Calculated properties

Ru substituting for Fe (8-fold site) in Fe5Si3 (space group P63/mcm) (1 in 20) was studied in MACE-MPA-0 (machine-learned potential), where its substitution energy E_sub equals 0.44 eV.

Mo incorporated on the Hf sublattice (Mo(Hf)) in HfMn (space group Fd-3m) (1 in 12) was studied in MACE-MPA-0 (machine-learned potential), where its substitution energy E_sub equals 0.55 eV.

Zr substituting for Nb in NbOI3 (space group C2) (1 in 6) was studied in SCAN+rVV10 (remark: doubtful: it includes the strain energy of another functional's geometry), where its substitution energy E_sub equals -1.33 eV.

Ag incorporated on the Ca sublattice (Ag(Ca)) in CaLa2Se4 (space group P2/m) (1 in 4) was studied in DFT-PBEsol, where its substitution energy E_sub equals 4.82 eV.